Computed values

gaseous PbF, name: lead monofluoride by ωB97X-D3(BJ) → q_Hirshfeld(Pb) 0.38 e, q_Hirshfeld(F) -0.38 e, integrated spin density on the Pb atom (Hirshfeld partitioning) 0.96, integrated spin density on the F atom (Hirshfeld partitioning) 0.04
SiO2 on (110) silicon, Si atom (bonded to 3 O at 1.61 to 1.64 Å and 1 Si at 2.43 Å; 1.3 Å from the defect's centre; 0.6 Å into the amorphous SiO2 from the interface) at an O vacancy (charge 0; 0.2 Å into the amorphous SiO2 from the interface) in a stack by r²SCAN ΔSCF on HSE06 geometries (remark: atoms' shifts narrowly missed their lab check; one small model of the interface; the frozen core made Si's shifts 12% too large in test molecules) → XPS binding-energy shift of Si 2p from the same atom's defect-free value -0.71 eV
pseudomorphic V on Os(0001), 2 monolayers by r²SCAN+rVV10 → work function Φ 4.22 eV, d_min(first layer–Os_sub) 2.61 angstrom, Bader charge per atom in the first layer 0.54 e, absolute value of the Hirshfeld-projected spin moment per atom, top layer 1.49 μ_B, top-layer εd relative to EF 0.68 eV
LaCu2 [P6/mmm] by PBEsol + Boltzmann transport (remark: the same calculation in r2SCAN missed its lab check) → a-axis phonon-limited resistivity at 373 K 19.2 μΩ-cm, c-axis phonon-limited resistivity at 373 K 33.1 μΩ-cm, phonon-limited electrical resistivity at 373 K, averaged over directions 22.3 μΩ-cm
Mg-Ta co-doped wurtzite AlN with 16.7% Mg and 8.33% Ta on the cation sites, (0001) film at +3% biaxial strain, one quasi-random Al36Mg8Ta4N48 cell by LDA (remark: not checked against measurements) → piezoelectrically stiffened longitudinal sound velocity along the c axis 7.99 km s⁻¹
4H-carborundum [P63mc, hexagonal], Cu_{Si}, 4H polytype, charge -1, spin 1, on the hexagonal site of Si, about C3v symmetry, nucleus: Cu with 4 C at 2.00 to 2.03 Å, part of the defect and with the most spin by r²SCAN on HSE06 geometries (remark: not checked against measurements; not fully relaxed) → nuclear quadrupole coupling constant e²qQ/h of ⁶³Cu 70.2 MHz
Cu2O(100) slab with 5.6 bridge-bonded OH per nm² (native Cu oxide model), reaction O-H* + Hf(NMe2)4 → O-Hf(NMe2)3* + HNMe2 (Hf(NMe2)4 = tetrakis(dimethylamido)hafnium) at a full inhibitor layer of aniline (bound by aniline + OH* → C6H6N* + H2O; 4.2 per nm²), 1.43 nm² cell by rev-vdW-DF2//r²SCAN+rVV10 (remark: not checked against measurements; from a constrained structure, not a true saddle) → ETS − E(separated reactants) 4.14 eV, Ea from the adsorbed state 4.75 eV
*ZnCl2 → *ZnCl + *Cl on Rh(111) predosed with zinc to 11.9 atoms nm⁻², 1.01 nm² cell by rev-vdW-DF2 (remark: this method missed its lab check on clean surfaces' barriers; the surface itself rearranges; the clean surface's value is doubtful) → transition-state energy relative to that on the clean surface, both referenced to the gas phase -1.14 eV
normal O site near the interface of an amorphous Al2O3 film on amorphous InGaZnO4, 3.1 Å into the amorphous Al2O3 from interface 2, total charge +1, reaction: O-H → H on another O, sought towards the channel's middle by r²SCAN + harmonic transition-state theory (remark: one path at one site in one model; may include a change elsewhere in the stack; an end point may not be fully relaxed; the products have a lower arrangement; only H's modes are counted; no tunnelling; not checked against measurements) → hydrogen-to-deuterium isotope effect on the backward reaction rate at 125 °C 3.6, hydrogen-to-deuterium isotope effect on the backward reaction rate at 400 °C 2.3
methylated amorphous SiO2 (a model of SiOCH), with 2.8 Si-CH3 and 1.4 OH per nm², reaction [C2H3O2]* + Ru(cymene)(chd) → [C2H3O2]Ru(cymene)* + chd (Ru(cymene)(chd) = (1,3-cyclohexadiene)(p-cymene)ruthenium) at a full inhibitor layer of acetic acid (bound by AcOH + OH* → C2H3O2* + H2O; 0.7 per nm²), 1.45 nm² cell by optB88-vdW//r²SCAN+rVV10 (remark: not checked against measurements; one patch of a glass that a learned potential made; the slab may have a lower form) → ΔEr for non-interacting reactants going to non-interacting products 1.80 eV
amorphous In-Ga-Zn oxide (In:Ga:Zn = 1:1:2), O atom (bonded to 1 In, 1 Ga and 2 Zn at 1.82 to 2.27 Å), defect-free, quenched sample 4 by r²SCAN with semicore states (remark: such values missed their lab check; a learned potential made the glass) → ¹⁷O C_Q 3.19 MHz
a Si dangling bond (backed by three C) near the interface of nitrided SiO2 on the polar faces of 4H-SiC, 0.7 Å into the 4H-SiC from interface 1, the Si face, (0001), of 4H-SiC against nitrided SiO2, total charge 0, reaction: Si• + H2 → Si-H + H by RPBE (remark: one path at one site in one model; a doubtful saddle; no saddle lies above both ends; the same calculation in HSE06 missed its lab check) → forward reaction barrier 0.73 eV